Simulation summary

Task: estimate the r²SCAN+rVV10 result for the reaction C8H11O2Si* + H2 → C8H12O2Si + H* at a full inhibitor layer of trimethoxy(phenyl)silane (bound by SiPh(OMe)3 → SiC8H11O2* + CH3O*; 1.1 per nm²) on bare TiN(100) surface (1.78 nm² cell) (remark: other bonds change too).
Answer: H–N bond length of the newly formed bond in the product 1.03 Å

Q: What does r²SCAN+rVV10 give for a full inhibitor layer of (dimethylamino)dimethyl(octyl)silane (bound by SiMe2(nOct)(NMe2) + H* → SiC10H23* + C2H7N) on amorphous HfO2 with 6.7×10¹⁴ OH/cm² (1.19 nm² cell, 2.5 molecules per nm²) (remark: one patch of a glass that a learned potential made; sensitive to the site; this layer may not form)?
A: The highest occupied level of the slab relative to vacuum is -5.61 eV and the lowest unoccupied eigenvalue of the slab, aligned to the vacuum level is -1.29 eV.